Simulation summary

According to DFT (r2SCAN), ordered Mg0.4Cd0.6S0.4Se0.6 in R3m has a hole mass (harmonic mean over directions) of 0.412 m_e.
At the PET-OMat-S (machine-learned potential) level, RhTeS2 in C2/m (+1.6% equibiaxial strain in (001)) shows a volume of 21.9 Å³/atom.
At the r2SCAN+D3(BJ)-ATM level, In2Ba2O5 in Ima2 (-1% equibiaxial strain in (001)) shows a mean electronic relative permittivity of 4.152 and a long-wavelength refractive index (mean over directions) of 2.038.
At the hybrid DFT (HSE06) level, AlLuMgO4 in Imma shows a theoretical band gap of 5.01 eV.
At the AM05 level, AlGaN2 in P3m1 (1 + 1 superlattice) shows a volume of 10.9 Å³/atom.
According to OFR2, Ni5InTe in P4/mmm has a volume of 13.8 Å³/atom.
According to DFT (PBEsol), BaNa4Sb2 in R-3m has a formation energy of -0.60 eV/atom.
At the DFT (r2SCAN) level, Al3Ga2AgMg3 in P-62m shows a density of 4.053 g/cm³, a mean distance to the nearest neighbour of 2.673 Å, a lattice constant a of 6.780 Å and a mean distance from the Ag site to its 9 nearest neighbours of 2.709 Å.
According to PET-OMat-S (machine-learned potential), ZrRu4Ge3 in Im-3m has a bulk modulus of 198 GPa.
At the hybrid DFT (HSE06) level, YZr2N3 in I4/mmm (-1% biaxial strain in the (001) plane) shows a volume of 12.4 Å³/atom.
At the PBEsol+DMFT level, MnPb2I6 in P-31m shows a largest lasting moment of a d shell in the paramagnet of 4.876 μB and a largest instantaneous moment of a d shell of 4.888 μB.
According to DFT (PBEsol), W3MoC4 in Cmm2 has a phonon-limited resistivity at 300 K of 10.5 μΩ cm.
According to DFT (r2SCAN), ordered GaSe0.75S1.25 in P1 ((001) in-plane biaxial strain of +2.4%, no out-of-plane cell relaxation) has a mean distance to the nearest neighbour of 2.275 Å, a shortest distance from Ga to its first shell of neighbours of 2.199 Å and a longest distance from Ga to its first shell of neighbours of 2.497 Å.
At the r2SCAN+D3(BJ) level, Al3GaPAsSb2 in Amm2 shows a formation energy of -0.36 eV/atom.
According to DFT (r2SCAN), AlMo3Zr2 in R-3m has a volume of 17.9 Å³/atom.
At the SG4 level, rhombohedral perovskite AlLaO3 ((0001) in-plane biaxial strain of -4.5%, no out-of-plane cell relaxation) shows a static dielectric constant of 21.9. Measurements on unstrained AlLaO3 (pseudocubic, R-3c) find a static permittivity of 24.